{"compound": "free-standing (1̄01) slab of monoclinic (P21/c) Hf₀.₅Zr₀.₅O₂ with 8 cation layers", "system": "Hf and Zr on alternate atomic planes, top and bottom surfaces each with 3 × (2 F in place of one O) per 35 Å² cell", "method": "r²SCAN+rVV10", "remark": "not checked against measurements", "E_surf (mean of both faces, relative to the crystal and free HF and H2O at 0 K) [J/m²]": -0.90, "relative energy ΔE with the bulk m-phase (P21/c) and isolated HF and H₂O at 0 K as reference states [meV per cation]": -245.6, "substitution energy per O replaced with 2 F, relative to the clean slab, with HF as reactant and H₂O as by-product (negative if exothermic) [eV]": -1.913, "absolute electrostatic potential energy difference between the vacuum regions on either side of the slab [eV]": 0.00, "ionization potential change ΔI compared with the bare slab (bulk valence band top to vacuum level, both faces averaged) [eV]": 1.72}
{"compound": "freestanding ZrO₂ membrane with (211) faces and 2 cation layers, derived from the antipolar orthorhombic Pbca polymorph", "system": "hkl relative to a 10.1 Å × 5.3 Å × 5.1 Å cell, unpassivated", "method": "one-shot HSE06 on r²SCAN+rVV10 orbitals and geometries", "remark": "not checked against measurements; it may have no barrier to the lower form; only metastable", "E_surf (mean of both faces) [J/m²]": 1.15, "energy with respect to the bulk monoclinic (P21/c) phase [meV per cation]": 867.7}